Q: What does detailed balance with unit sticking on optB88-vdW//rev-vdW-DF2 give for cyclo[CH(SiCl3)CHCHCHCH]* on Si/Ti-terminated Ti5Si3(0001) (remark: the same calculation in rev-vdW-DF2 missed its lab check on binding energies; the program warned about an electronic state)?
A: The log10(k_des/s⁻¹) at 200 °C is -4.3, the log10(k_des/s⁻¹) at 300 °C is -0.3 and the log10(k_des/s⁻¹) at 400 °C is 2.5.

Q: What does detailed balance with unit sticking on RPBE//rev-vdW-DF2 give for O2 adsorbed on Al/Cu-terminated η2-CuAl(001) (axes b < c < a) (remark: the same calculation in rev-vdW-DF2 missed its lab check on binding energies; some starts fell apart, so it may be short-lived)?
A: The log10(k_des/s⁻¹) at 200 °C is -13.1, the log10(k_des/s⁻¹) at 300 °C is -8.0 and the log10(k_des/s⁻¹) at 400 °C is -4.5.

Task: estimate the detailed balance with unit sticking on optB88-vdW//rev-vdW-DF2 result for CO on the (100) surface of iridium (remark: the same calculation in rev-vdW-DF2 missed its lab check on binding energies).
Answer: log10(k_des/s⁻¹) at 200 °C -7.1, log10(k_des/s⁻¹) at 300 °C -3.2 and log10(k_des/s⁻¹) at 400 °C -0.4

Task: estimate the detailed balance with unit sticking on RPBE//rev-vdW-DF2 result for AlCpCl2 adsorbed on Al-terminated Ni2Al3(10-11) (remark: the same calculation in rev-vdW-DF2 missed its lab check on binding energies).
Answer: log10(k_des/s⁻¹) at 200 °C 1.8, log10(k_des/s⁻¹) at 300 °C 4.3 and log10(k_des/s⁻¹) at 400 °C 6.1

Task: estimate the detailed balance with unit sticking on RPBE//rev-vdW-DF2 result for Al(CH3O)(CH3)2 adsorbed on Al-terminated D023-ZrAl3(110) (remark: the same calculation in rev-vdW-DF2 missed its lab check on binding energies; some starts fell apart, so it may be short-lived).
Answer: log10(k_des/s⁻¹) at 200 °C 9.3, log10(k_des/s⁻¹) at 300 °C 10.9 and log10(k_des/s⁻¹) at 400 °C 12.0

Q: What does detailed balance with unit sticking on r2SCAN+rVV10//rev-vdW-DF2 give for CH3CCH adsorbed on the (100) facet of NiAl with Al as the terminating layer (remark: the same calculation in rev-vdW-DF2 missed its lab check on binding energies)?
A: The log10(k_des/s⁻¹) at 200 °C is -13.5, the log10(k_des/s⁻¹) at 300 °C is -8.0 and the log10(k_des/s⁻¹) at 400 °C is -4.3.

Task: estimate the detailed balance with unit sticking on optB88-vdW//rev-vdW-DF2 result for HfF3 adsorbed on Si-terminated HfSi(210) (axes b < c < a) (remark: the same calculation in rev-vdW-DF2 missed its lab check on binding energies).
Answer: log10(k_des/s⁻¹) at 200 °C -16.3, log10(k_des/s⁻¹) at 300 °C -10.4 and log10(k_des/s⁻¹) at 400 °C -6.3

Task: estimate the detailed balance with unit sticking on rev-vdW-DF2 result for ZrCpCl3 adsorbed on Si-terminated ZrSi2(021) (axes c < a < b) (remark: this method missed its lab check on binding energies).
Answer: log10(k_des/s⁻¹) at 200 °C 2.5, log10(k_des/s⁻¹) at 300 °C 5.2 and log10(k_des/s⁻¹) at 400 °C 7.1

Task: estimate the detailed balance with unit sticking on rev-vdW-DF2 result for Ni(PF3)4 adsorbed on Ni-terminated δ-Ni2Si(100) (axes b < a < c) (remark: this method missed its lab check on binding energies; some starts fell apart, so it may be short-lived).
Answer: log10(k_des/s⁻¹) at 200 °C 11.8, log10(k_des/s⁻¹) at 300 °C 12.6 and log10(k_des/s⁻¹) at 400 °C 13.2